Computed values

DFT-r2SCAN gives Sr2TiMnO6 [P4/mmm, tetragonal] (remark: not the ground state; doubtful) a mean density of states in a window of roughly ±0.2 eV centred on E_F of 0.044 states/eV per atom and a spin polarisation near the Fermi level of -35.39 %.
DFT-PBE predicts that LuGaAl2O6 [R3] has an average electron effective mass of 0.37 m_0.
DFT-PBEsol predicts that K2SrC2O6 [R-3m, rhombohedral] has a lowest optical-branch frequency at the BZ center (negative for an imaginary mode) of 62.41 cm⁻¹, an average ε_∞ of 2.549, an orientationally averaged refractive index in the long-wavelength limit of 1.596 and a birefringence Δn (n_e − n_o) of -0.163.
PBE+D3(BJ) gives NbSnS2Se2 [P2/m, monoclinic] (-2.4% (100) biaxial strain, out-of-plane dimension fixed) an average distance from each atom to its closest neighbor of 2.521 Å, a distance from tin to the closest atom in its first coordination shell of 2.579 Å and a maximum first-shell bond length around tin of 2.712 Å.
PBE+D3(BJ) gives LiAgF4 [P2_1/c, monoclinic] (under uniaxial strain of +1.5% in the [100] direction) a calculated E_g of 1.63 eV.
DFT-PBE gives TaGeSi [Cm, monoclinic] an enthalpy of formation of -0.24 eV atom⁻¹.
PET-OMAD-S (machine-learned potential) predicts that AlBNAs [R3m, rhombohedral] has a cell volume per atom of 12.4 Å³ per atom.
PET-OMat-S (machine-learned potential) gives CeCrAsS [P4/nmm, tetragonal] a Hill shear modulus of 30.95 GPa, a VRH Young's modulus of 73.81 GPa, a ν (Hill average) of 0.193, a v_L (polycrystal) of 3.667 km s⁻¹, an isotropic aggregate V_S of 2.263 km s⁻¹ and a Debye temperature (elastic) of 271.3 K.
DFT (LDA) gives barium peroxide (BaO2) [Fm-3m, cubic] a calculated E_g of 0.00 eV.
DFT-PBEsol gives Co3Ge2 [P-6m2] (+0.75% uniaxial strain along [0001]) a cell parameter a of 3.877 Å, a cell parameter along the c axis of 4.839 Å, a density of 8.491 g/cm3, an average distance from each atom to its closest neighbor of 2.316 Å, a distance from cobalt to the closest atom in its first coordination shell of 2.238 Å and a maximum first-shell bond length around cobalt of 2.563 Å.
TPSS gives YNbSe4 [P-6m2, hexagonal] (lattice fixed to that of ScNbSe4) a mean density of states in a window of roughly ±0.2 eV centred on E_F of 0.997 states/eV per atom.
PET-MAD-S 1.6 (machine-learned potential) gives Li2TaNbO6 [R3, rhombohedral] (under uniaxial strain of +0.8% in the [11-20] direction) a cell volume per atom of 10.6 Å³ per atom.